When PdZrSb (#62) is calculated with MS-PBEl, the formation energy is -0.86 eV per atom.
We ran PBEsol+U on Cd6Si2NF (#225) and found that its calculated Eg is 0.00 eV.
When AgAuS4 (#13) (+3% biaxial strain in the (001) plane, other dimensions held) is calculated with DFT-r2SCAN (remark: doubtful: two programs disagree under PBEsol), the E(ε) − E(0) is 9.830 meV atom⁻¹.
When LaCsS2 (#166) is calculated with DFT-r2SCAN, the cell parameter a is 4.334 Å, the unit-cell parameter c is 24.25 Å, the calculated density is 4.242 g/cm^3, the average nearest-neighbor distance is 3.083 Å, the shortest La–neighbor distance in the first coordination shell is 2.925 Å and the longest center-to-vertex distance in the La coordination polyhedron is 2.925 Å. When LaCsS2 (R-3m) is measured, a = 4.306, c = 24.08 Å (α-NaFeO2 type, X-ray diffraction).